Computed values

TaScCa2O6 in R3, #146 by PBEsol -> total magnetic moment per atom 0.00 Bohr magnetons per atom
InTi7H4 in P4/mmm, #123 by PBEsol -> V/N 11.7 Å3/atom